Calculated properties

crystal & case & theory & remark & segregation energy from the film's middle (negative if favorable) [eV per Gd] \\
\hline
m-Hf0.5Zr0.5O2 (-111) slab in vacuum (P21/c, 6 cation layers) & Hf and Zr in alternate planes, with 2 H2O taken up on each face, doped with 2 Gd for Hf and 1 O vacancy per 44 Å² cell, dopants in the second cation layer at the face with the higher vacuum level before doping & LDA on r2SCAN+rVV10 geometries & the same calculation in r2SCAN+rVV10 missed its lab check & -0.277 \\